Calculated properties

wurtzite AlN (space group P63mc), interstitial Fe, neutral, 2 unpaired electrons, 1e20 defects/cm³, averaged over directions | r2SCAN + T-matrix and Boltzmann transport (remark: this method missed its lab check; leaves out scattering by the defect's spin or reorientation) | lattice thermal conductivity at 300 K (with only the defect's force-constant change, as if it had no mass): 187 W/(m K)
pristine Si0.5Ge0.5(100) in the p(2×2) asymmetric-dimer configuration, one impact of a neutral 25 eV Ar atom, projectile launched perpendicular to the surface, aimed to miss germanium 4.4 Å deep by 0.68 Å and silicon 5.8 Å deep by 1.25 Å, 0 K substrate, depths taken from the highest host atom, negative above it | r2SCAN molecular dynamics (remark: one trajectory, not a mean) | distance from the projectile to its nearest atom (at 1.2 fs): 3.80 Å | distance from the projectile to its nearest atom (at 7.1 fs): 3.30 Å | distance from the projectile to its nearest atom (at 13 fs): 2.86 Å | distance from the projectile to its nearest atom (at 19 fs): 2.52 Å | distance from the projectile to its nearest atom (at 25.1 fs): 2.35 Å | distance from the projectile to its nearest atom (at 31.5 fs): 2.41 Å
single Mo adatom at a close-packed step on Mo(110) with 50% Ti in the edge row, at every other site | transition-state theory on PBEsol (remark: the same calculation in r2SCAN+rVV10 missed its lab check on barriers; the adatom is metastable, as it's lower once it enters or rearranges the surface; the added element's arrangement is assumed; the prefactor is assumed, and may be tenfold off) | rate per path of descending the step by exchange (25 °C): 6.6 s⁻¹ | rate per path of descending the step by exchange (100 °C): 1400 s⁻¹ | rate per path of descending the step by exchange (250 °C): 580000 s⁻¹ | rate per path of descending the step by exchange (400 °C): 1.7e+07 s⁻¹
CH2C(OH)CHCO adsorbed on the Pt(111) surface | rev-vdW-DF2 (remark: this method missed its lab check on binding energies) | harmonic free energy of adsorption at 10 Pa (200 °C): -1.40 eV | harmonic free energy of adsorption at 10 Pa (300 °C): -1.09 eV | harmonic free energy of adsorption at 10 Pa (400 °C): -0.78 eV
gaseous Mo(NH3), name: amminemolybdenum | binary-encounter-Bethe (BEB) theory on Hartree-Fock orbitals with an ωB97M-V threshold (remark: not checked against measurements; Hartree-Fock's electronic state may differ from DFT's; a ground state's spin is unsure) | electron-impact ionization rate coefficient (Maxwellian electrons, kT = 2 eV): 3.2e-15 m³/s | electron-impact ionization rate coefficient (Maxwellian electrons, kT = 3 eV): 1.2e-14 m³/s | electron-impact ionization rate coefficient (Maxwellian electrons, kT = 5 eV): 3.8e-14 m³/s | electron-impact ionization rate coefficient (Maxwellian electrons, kT = 10 eV): 1.2e-13 m³/s
Cu (space group Fm-3m), (111) cleavage through a layer of substitutional Sb on Cu sites, Sb areal density 4.52 nm⁻², i.e. 1 per 4 in-plane primitive cells, uncharged cell, interlayer spacing 2.06 Å at the cut | r2SCAN+rVV10 on r2SCAN geometries (remark: not checked against measurements) | change in the rigid work of separation per Sb atom (from the pure crystal's): -1.56 eV | peak traction (in rigid separation, estimated at r2SCAN's peak opening): 16.8 GPa | relative change in the peak traction (from the pure crystal's, estimated at r2SCAN's peak opening): -30.3 %
non-crystalline In–Ga–Zn oxide with [In]:[Ga]:[Zn] = 4:2:3, O atom (neighbours Ga at 1.96 Å (which has 5 O), Ga at 2.10 Å (5 O), In at 2.22 Å (6 O)), non-defective cell, melt-quench realization 1 | LAK ΔSCF on r2SCAN geometries (remark: not checked against measurements; a learned potential made the glass) | core-level O 1s binding-energy shift (relative to its element's mean in the defect-free film): -0.35 eV
neutral Ti atom interacting with a neutral Xe atom in vacuum, lowest electronic state found, relative to the separated-atom limit | scalar-relativistic ωB97M-V (remark: not checked against measurements) | interaction energy (0.6 Å apart): 1087.9 eV | interaction energy (0.7 Å apart): 646.4 eV | interaction energy (0.8 Å apart): 413.2 eV | interaction energy (0.9 Å apart): 276.7 eV | interaction energy (1 Å apart): 188.2 eV | interaction energy (1.1 Å apart): 127.4 eV
monoclinic ZrO2, Li-for-Zr substitution (LiZr), μ_tot(q = -2) = 1 μB, μ_tot(q = -3) = 0 μB | DD-r2SCAN (remark: one charge is never the lowest (negative U); from an extrapolated curve; such values missed their lab check) | relaxation energy (charge -2, from the geometry of charge -3): 1.42 eV | Huang Rhys factor (charge -2, from the geometry of charge -3): 32
a single Rh adatom at an A step (with a square microfacet) of Rh(111) | transition-state theory on RPBE with PBEsol's prefactor (remark: the same calculation in r2SCAN+rVV10 missed its lab check on barriers) | rate per path of hopping along the step's foot (25 °C): 18 s⁻¹ | rate per path of hopping along the step's foot (100 °C): 3500 s⁻¹ | rate per path of hopping along the step's foot (250 °C): 1.5e+06 s⁻¹ | rate per path of hopping along the step's foot (400 °C): 4.1e+07 s⁻¹
a-Si3N4 slab terminated by NH2 (4.3 nm⁻²) and NH (4.3 nm⁻²), MoO2Br2 adsorbed on a full inhibitor layer of acetylacetone (enol) (bound by Hacac + NH2* → C5H7O2* + NH3; 3.4 per nm²), less one molecule per cell,, surface cell area 1.16 nm² | rev-vdW-DF2//r2SCAN+rVV10 (remark: not checked against measurements; one patch of a glass that a learned potential made; the slab has a lower form) | molecular adsorption energy (negative if bound): -0.80 eV
gas-phase formation of SiCl3OCH3 and H2 from SiHCl3 and CH3OH by protonolysis | ωB97M-V//ωB97X-D3(BJ) | reaction enthalpy at 298 K: -106.6 kJ/mol | Gibbs energy of reaction at 100 °C and 1 bar: -91.9 kJ/mol | Gibbs energy of reaction at 200 °C and 1 bar: -87.9 kJ/mol | Gibbs energy of reaction at 300 °C and 1 bar: -84.2 kJ/mol | Gibbs energy of reaction at 400 °C and 1 bar: -80.7 kJ/mol